{"compound": "Ge7S5SeTe", "space_group": "R3m, No. 160", "method": "GGA-PBEsol", "volume [Å³/atom]": 20.6}
{"compound": "CdHg3H4Br4", "space_group": "P1, No. 1", "method": "GGA-PBEsol", "volume [Å³/atom]": 27.4}
{"compound": "scandium indium sulfide (ScInS3)", "space_group": "P2_1/m, No. 11", "system": "+0.75% uniaxial strain along [010]", "method": "HSE06+D3", "longest distance from In to its first shell of neighbours [Å]": 2.575, "mean transverse strain [%]": -0.220}
{"compound": "Yb2ScInO", "space_group": "P4/mmm", "method": "HSE", "density of states within about 0.2 eV of the Fermi level [states/eV per atom]": 0.205}
{"compound": "ordered Si0.5Ge0.5", "space_group": "Imm2, No. 44", "system": "-2.4% biaxial strain in the (001) plane, other dimensions held", "method": "HSE", "calculated band gap [eV]": 0.50, "experimental value": "Si0.5Ge0.5 (alloy, amorphous): optical gap 1.43 eV (film, hydrogenated a-Si,Ge:H, about 50 at.% Ge, magnetron sputtered, Tauc plot)"}
{"compound": "Zr-Ru-Hg compound Zr2RuHg", "space_group": "P4/mmm, No. 123", "system": "on the lattice of Zr2RuZn", "method": "DFT-LDA", "density of states within about 0.2 eV of the Fermi level [states/eV per atom]": 0.770, "mean Fermi velocity [10⁵ m/s]": 3.545}
{"compound": "TiWS2Se2", "space_group": "Cm", "method": "rVV10", "density of states within about 0.2 eV of the Fermi level [states/eV per atom]": 0.586}
{"compound": "ordered Sn0.25Si0.25Ge0.5", "space_group": "Pmn2_1, No. 31", "method": "GFN1-xTB (tight binding)", "volume [Å³/atom]": 25.4}